Task: estimate the MACE-MPA-0+D3(BJ) (machine-learned potential) result for Al3SbP2 (No. 9).
Answer: ΔE_mix vs. F-43m AlP and F-43m AlSb 34.05 meV per atom